compound & symmetry & system & method & remark & result \\
\hline
BaGeTeO6 & P-6c2 & - & r2SCAN & - & V/N 14.6 Å3/atom \\
AlTaGe (110) surface & Fdd2 & - & r2SCAN & - & surface energy σ 1.92 J/m^2 \\
In3GaO6 & R-3 & Sn on In's site & a hydrogen-like model (on r2SCAN's band mass) & a hydrogen-like estimate & EC − ED (DD-RSH-CAM) 0.02 eV; min(ET − EV, EC − ET) for the deepest defect level in DD-RSH-CAM 0.02 eV \\
Zr2Y3Sb3 & P6_3/mcm & - & PBEsol & - & net spin moment 0.00 μ_B/atom \\
TbSO3F & P2_1/m & - & TASK & 4f levels left out & calculated min. direct gap minus Eg (TASK mGGA) 0.02 eV \\
Sr3Li4P4 & Immm & - & HSE06 & - & calculated energy gap 0.80 eV \\
BaZnBO3F & P-6 & - & r2SCAN+rVV10 & - & net spin moment 0.00 μ_B/atom \\
GeP4Se8 & F-43m & - & r2SCAN+rVV10 & - & formation enthalpy 0.01 eV atom⁻¹ \\
In2IrLi (111) surface & Fm-3m & - & r2SCAN & - & surface energy σ 0.89 J/m^2 \\
wurtzite BeTe & P63mc & - & r2SCAN+rVV10 & - & V/N 22.4 Å3/atom \\
Al3AuHf2 (11-20) surface & R-3m & - & r2SCAN & - & surface energy σ 1.84 J/m^2 \\
nickel digermanide (NiGe2) & Cmce & - & r2SCAN & - & V/N 14.8 Å3/atom \\